{"formula": "MgAu5In2", "sg": "I4/mmm", "xc": "DFT (r2SCAN)", "electrons per atom (filled shells, Au 5d)": 9.7, "band centre from the Fermi level (filled shells, Au 5d) [eV]": -4.92, "electrons per atom (filled shells, In 5s)": 1.2, "band centre from the Fermi level (filled shells, In 5s) [eV]": -6.17, "electrons per atom (filled shells, In 5p)": 2.4, "band centre from the Fermi level (filled shells, In 5p) [eV]": -4.40}
{"formula": "TmCu2Si2", "sg": "I4/mmm", "xc": "DFT (r2SCAN)", "reflectance (450 nm) [%]": 47, "reflectance (550 nm) [%]": 47, "reflectance (633 nm) [%]": 53, "reflectance (650 nm) [%]": 53}
{"formula": "La-Sc-Ir compound LaSc5Ir4", "sg": "P4/mmm", "xc": "DFT (r2SCAN)", "plasma frequency [eV]": 2.84, "rms Fermi velocity [×10⁵ m/s]": 4.31, "resistivity times mean free path [×10⁻¹⁶ Ω m²]": 29.2, "lowest plasma frequency [eV]": 1.38, "highest plasma frequency [eV]": 3.33, "resistivity times mean free path along best axis [×10⁻¹⁶ Ω m²]": 21.5}
{"formula": "Hf-Mn-Rh compound HfMnRh6", "sg": "P4/mmm", "xc": "DFT (r2SCAN)", "mean Bader charge (Hf) [e]": 1.79, "mean Bader charge (Mn) [e]": 0.92, "mean Bader charge (Rh) [e]": -0.45}
{"formula": "Y5Sb2Te2", "sg": "Cmce", "xc": "r2SCAN+rVV10", "nearest neighbours (Y–Te) [Å]": 3.05, "nearest neighbours (Y–Sb) [Å]": 3.06}
{"formula": "Nb4V2Ge3C3", "sg": "C2/c", "xc": "DFT (r2SCAN)", "plasma frequency [eV]": 3.40, "rms Fermi velocity [×10⁵ m/s]": 3.62, "resistivity times mean free path [×10⁻¹⁶ Ω m²]": 17.7, "lowest plasma frequency [eV]": 3.23, "highest plasma frequency [eV]": 3.57, "resistivity times mean free path along best axis [×10⁻¹⁶ Ω m²]": 16.3}
{"formula": "Ca2ZnBiSb (calcium zinc bismuth antimonide)", "sg": "Cmc2_1", "xc": "hybrid DFT (HSE06)", "theoretical band gap [eV]": 0.45}
{"formula": "Y-In-Sn compound Y2In3Sn", "sg": "Pmm2", "xc": "DFT (r2SCAN)", "plasma frequency [eV]": 3.95, "rms Fermi velocity [×10⁵ m/s]": 6.54, "resistivity times mean free path [×10⁻¹⁶ Ω m²]": 22.3, "lowest plasma frequency [eV]": 3.18, "highest plasma frequency [eV]": 5.06, "resistivity times mean free path along best axis [×10⁻¹⁶ Ω m²]": 13.9}
{"formula": "BaNiH6 (barium nickel hydride)", "sg": "R-3m", "xc": "DFT (r2SCAN)", "electron mass (in the ab plane) [m_e]": 0.50, "electron mass (along c) [m_e]": 0.48}
{"formula": "CsKOsBr6 (cesium potassium osmium bromide)", "sg": "C2", "xc": "r2SCAN+rVV10", "hole mass (at 2° from a) [m_e]": 15}
{"formula": "IrNb3(PO4)6", "sg": "R3", "xc": "DFT (r2SCAN)", "shear modulus [GPa]": 42.4, "Young's modulus [GPa]": 104, "Poisson ratio": 0.22, "density [g/cm³]": 3.64, "hydrostatic bulk modulus [GPa]": 61.8, "universal anisotropy index": 1.3}
{"formula": "CsCaHF2", "sg": "P4/mmm", "xc": "DFT (r2SCAN)", "hole mass (in the ab plane) [m_e]": 1.2, "hole mass (along c) [m_e]": 0.69}
{"formula": "Sc-Cu-Au compound Sc4Cu3Au", "sg": "Pmmm", "xc": "DFT (r2SCAN)", "formation energy [eV/atom]": -0.41}
{"formula": "RbGdMnSe3", "sg": "Cmcm", "xc": "r2SCAN+rVV10", "formation energy [eV/atom]": -1.65}
{"formula": "Ba2MgPt3Ge4 (barium magnesium platinum germanide)", "sg": "P-4m2", "xc": "DFT (r2SCAN)", "interband ε2 (0.5 eV)": 59, "interband ε2 (0.75 eV)": 38, "interband ε2 (1 eV)": 24, "interband ε2 (1.25 eV)": 19, "interband ε2 (1.5 eV)": 17, "interband ε2 (2 eV)": 12}
{"formula": "Nb6NiRh", "sg": "Pm-3", "xc": "DFT (r2SCAN)", "unscreened plasma energy of free electrons [eV]": 2.90, "lowest plasmon [eV]": 21.05, "plasmonic quality −ε1/ε2 at 633 nm": 0.16, "sunlight absorbed by an opaque piece [%]": 31, "daylight through a 10 nm film [%]": 11, "mean interband ε2 from 800 to 2500 nm": 76}